Simulation summary

- pristine monoclinic HfO2(-111) slab after adding 5.3 HF per nm² as adsorbate, periodic surface cell, 1.31 nm² in area: HSE06//r2SCAN+rVV10 (remark: a rebuilt layer, which a real surface needn't reach) highest occupied level of the slab's upper half (relative to vacuum) -8.10 eV, lowest unoccupied level of the slab's upper half (relative to vacuum) -2.15 eV
- bixbyite In2O3 (space group Ia-3), C on O's site next to interstitial H, charge 0, spin 1/2, about C1 symmetry, nucleus: C with 1 H at 1.10 Å and 4 In at 2.16 to 2.48 Å, part of the defect and with the most spin: r2SCAN on HSE06 geometries (remark: this charge is never the stable one; in a test radical the isotropic part was over 25% off the all-electron value) isotropic ¹³C hyperfine coupling a 121 MHz, axial ¹³C hyperfine coupling b (A∥ = a + 2b) 60.4 MHz